| Compound | System | Functional | Remark | Result |
|---|---|---|---|---|
| Ru(0001), with a quarter layer of O in hcp hollows (2×2) | surface Ru atom (bonded to O and 9 Ru, and to C of the adsorbate; 1.1 Å below the adsorbate-free surface's top heavy atom; one of 2 alike) beside intact adsorbed CH2, coverage 0.99 per nm² | r2SCAN ΔSCF on r2SCAN+rVV10 geometries | - | Fermi-referenced Ru 3d5/2 XPS binding energy calibrated to a single measured peak 280.13 eV; Ru 3d5/2 chemical shift referenced to the substrate's own Ru 3d5/2 line 0.14 eV; Ru 3d5/2 XPS shift due to initial-state effects, measured from the substrate's own peak 0.15 eV; core-hole screening contribution to the Ru 3d5/2 BE shift relative to the substrate signal -0.01 eV |
| clean RuAl(110) | Ru atom (bonded to 7 C, and to 2 Al of the surface) of intact adsorbed tricarbonyl(2,3-dimethylbutadiene)ruthenium, coverage 1.00 × 10¹⁴ cm⁻² | RPBE ΔSCF on r2SCAN+rVV10 geometries | its lab check passed, but had no case like this; its calibration, in a metal, may not carry over; at best metastable, as a reacted form is lower; less sure for a transition metal in a compound | Fermi-referenced Ru 3d5/2 XPS binding energy calibrated to a single measured peak 280.27 eV |